Simulation summary

At the r2SCAN+rVV10 with HSE06 band edges level, a Te-on-Cd antisite defect in MgCd₇Te₈ [F4̄3m, no. 216] (4b site (0.5, 0.5, 0.5)) shows a (2+/+) CTL above the VBM of 0.19 eV, a (2+/+) CTL below the CBM of 1.57 eV, a (+/0) CTL above the VBM of 0.60 eV, a (+/0) CTL below the CBM of 1.15 eV, a (0/−) CTL above the VBM of 1.39 eV and a (0/−) CTL below the CBM of 0.37 eV. According to r2SCAN with HSE06 band edges, a Ga-site vacancy in GaGeO₃ [P3̄1m, no. 162] has a (2−/3−) CTL above the VBM of 2.51 eV and a (2−/3−) CTL below the CBM of 1.42 eV. According to DFT-HSE06, interstitial O in GaAlO₃ [Pna2₁, no. 33] (remark: further charges may be stable) has a (0/2−) CTL above the VBM of 3.52 eV and a (0/2−) CTL below the CBM of 1.77 eV. According to DFT-HSE06, the H interstitial in Sr₂TaN₃ [Cmc2₁, no. 36] has a (+/−) CTL above the VBM of 2.25 eV and a (+/−) CTL below the CBM of 1.03 eV.